Calculated properties

Within VASP (PBEsol, Makov-Payne), Sn in Al38Ga8In2N48 at +0.6% strain is found to have a (+/−) depth of 0.0164 eV, a correlation energy U of 0.0635 eV and an optical ionisation energy of 1.14 eV. the Se dopant in Al48N48 under an applied strain of +1.5% was studied in VASP (PBEsol, Makov-Payne), where its (+/−) depth equals -0.231 eV, its correlation energy U equals 0.578 eV and its optical ionisation energy equals 0.493 eV. Within our DFT code (r2SCAN, Freysoldt), the O dopant in Al12Ga36N48 under an applied strain of +1% is found to have a (+/−) depth of -0.654 eV and a correlation energy U of 1.38 eV. the O impurity in Al40Ga5In2B1N48 was studied in VASP (PBEsol, Makov-Payne), where its (+/−) depth equals -0.325 eV and its optical ionisation energy equals 1.17 eV. the Sn impurity in Al36Ga12N48 was studied in HSE (32% exact exchange) with Kumagai-Oba charge correction, where its (+/−) depth equals 0.668 eV, its correlation energy U equals -0.159 eV and its optical ionisation energy equals 2.12 eV. the C impurity in Al21Ga22In2B3N48 was studied in VASP (PBEsol, Makov-Payne), where its (+/−) depth equals -0.342 eV and its correlation energy U equals 0.775 eV. Within VASP (PBEsol, Makov-Payne), the Sn impurity in Al24Ga24N48 is found to have a (+/−) depth of -0.288 eV, a correlation energy U of 0.662 eV and an optical ionisation energy of 0.909 eV. Within VASP (PBEsol, Makov-Payne), the C dopant in Al16Ga28In4N48 under an applied strain of +2% is found to have a (+/−) depth of -0.560 eV, a correlation energy U of 1.19 eV and an optical ionisation energy of 0.303 eV. the Si dopant in Al43Ga5N48 under an applied strain of +1.5% was studied in our DFT code (r2SCAN, Freysoldt), where its (+/−) depth equals -0.340 eV, its correlation energy U equals 0.789 eV and its optical ionisation energy equals 1.05 eV. Within HSE (32% exact exchange) with Kumagai-Oba charge correction, Sn in Al39Ga9N48 at +1.5% strain is found to have a (+/−) depth of 0.678 eV, a correlation energy U of -0.207 eV and an optical ionisation energy of 2.06 eV. Within HSE (32% exact exchange) with Kumagai-Oba charge correction, Ge in Al45Ga1B2N48 is found to have a (+/−) depth of 0.627 eV, a correlation energy U of -0.328 eV and an optical ionisation energy of 2.21 eV. the Ge impurity in Al36Ga10B2N48 was studied in our DFT code (r2SCAN, Freysoldt), where its (+/−) depth equals -0.120 eV, its correlation energy U equals 0.350 eV and its optical ionisation energy equals 1.37 eV. Within our DFT code (r2SCAN, Freysoldt), the Sn dopant in Al30Ga18N48 under an applied strain of +1% is found to have a (+/−) depth of -0.000195 eV and a correlation energy U of 0.0932 eV. Within VASP (PBEsol, Makov-Payne), the C dopant in Al18Ga30N48 under an applied strain of −0.5% is found to have a (+/−) depth of -0.280 eV, a correlation energy U of 0.639 eV and an optical ionisation energy of 0.958 eV. the Sn impurity in Al26Ga20B2N48 was studied in VASP (PBEsol, Makov-Payne), where its (+/−) depth equals -0.372 eV and its correlation energy U equals 0.841 eV. the Ge dopant in Al40Ga6B2N48 under an applied strain of −1.5% was studied in our DFT code (r2SCAN, Freysoldt), where its (+/−) depth equals 0.198 eV and its correlation energy U equals -0.0836 eV.